DFT results

At the PET-OMAD-S (machine-learned potential) level, monoclinic AgBiSiSe4 in C2, No. 5 (ordered C2 structure) shows a formation energy of -0.24 eV per atom.
According to HSE06, WPtCu in I4mm (remark: doubtful: it includes the strain energy of another functional's geometry) has a formation energy of 0.12 eV per atom.
According to optB86b-vdW, orthorhombic zirconium rhodium phosphide (ZrRhP) in Pnma, No. 62 (remark: doubtful: it includes the strain energy of another functional's geometry) has a formation energy of -1.33 eV per atom.
According to HSE06, orthorhombic intermetallic Ta6NbMo5 in Immm, No. 71 has a formation energy of -0.16 eV per atom.
According to SG4, rhombohedral Pb2Zn2SSe3 in R3m, No. 160 has a formation energy of -0.41 eV per atom.
According to SevenNet-l3i5 (machine-learned potential), tetragonal intermetallic Ru5Mo3 in P4/mmm, No. 123 has a formation energy of 0.03 eV per atom.
At the PET-OMat-S (machine-learned potential) level, Cr4AlN3 in P63/mmc shows a formation energy of -0.41 eV per atom.
At the r2SCAN+rVV10 level, FeCoAl2 in I41/amd (remark: doubtful) shows a formation energy of -0.34 eV per atom.
According to MACE-MPA-0 (machine-learned potential), tetragonal intermetallic CoFeAl in I4mm, No. 107 has a formation energy of -0.28 eV per atom.
At the PET-OMAD-S (machine-learned potential) level, a sheet of Re2S2SeTe shows a formation energy of -0.26 eV per atom.
According to vdW-DF-C09, Na2ZnSiTe4 in I-4 (remark: doubtful: it relaxed to a cell whose proportions differ from the given one's by over 8%) has a formation energy of -0.44 eV per atom.
At the PET-OMAD-S (machine-learned potential) level, hexagonal indium tin carbide (In2SnC) in P63/mmc, No. 194 shows a formation energy of 0.68 eV per atom.
According to r2SCAN, TaWCo6 in I4mm has a formation energy of 0.06 eV per atom.
According to PBEsol, trigonal intermetallic PdCu4In3 in P3m1, No. 156 has a formation energy of 0.17 eV per atom.
At the WC level, In4AsSb3 in Pc (remark: doubtful: it includes the strain energy of another functional's geometry) shows a formation energy of -0.10 eV per atom.
At the PBEsol level, DySnO in P4/nmm (remark: not the ground state) shows a formation energy of -2.20 eV per atom.